First-principles data

orthorhombic As2FeO (Pmc21) / M08-HX / magnetization M 0.0 μ_B/atom
B19 TiAu (Pmma), +0.5% biaxial strain in the (001) plane / DFT-HSE06 / magnetization M 0.7 μ_B/atom
cubic Fe2W (Fd-3m) / DFT-PBEsol / magnetization M 0.6 μ_B/atom
orthorhombic Co5V (Cmmm) / r2SCAN+rVV10 (remark: doubtful) / magnetization M 1.1 μ_B/atom
tetragonal FeO2 (iron dioxide) (P42nm), under uniaxial strain of +1.6% in the [100] direction / DFT-r2SCAN / magnetization M 0.0 μ_B/atom
monoclinic Ba3CoO6 (C2/m) / optB86b-vdW / magnetization M 0.3 μ_B/atom
trigonal F6Mn2Sr (P-31m) / DFT-HSE06 / magnetization M 1.1 μ_B/atom
orthorhombic CMn4N (Fdd2) / DFT (LDA) / magnetization M 1.2 μ_B/atom
Co4SiGe (Imma), on the lattice of Pd4SiGe / DFT-r2SCAN / magnetization M 1.0 μ_B/atom
trigonal Au9Hf2Ti (P-3m1) / DFT-PBEsol / magnetization M 0.1 μ_B/atom
triclinic MnNbO6V (P1), lattice fixed to that of CuNbVO6 / DFT-PBEsol / magnetization M 0.6 μ_B/atom
YCo2SiAs (I4mm), on the lattice of YCo2SiP / r2SCAN+rVV10 / magnetization M 0.3 μ_B/atom
tetragonal MnRuSn4 (I422) / DFT (LDA) / magnetization M 0.5 μ_B/atom
trigonal Se2Te2VZr (P3m1) / r2SCAN+rVV10 / magnetization M 0.2 μ_B/atom
trigonal O6RuSrTe (P312), under uniaxial strain of -2.4% in the [0001] direction / DFT (LDA) / magnetization M 0.2 μ_B/atom
tetragonal AgSe2Tm (P-421m) / DFT-r2SCAN / magnetization M 0.5 μ_B/atom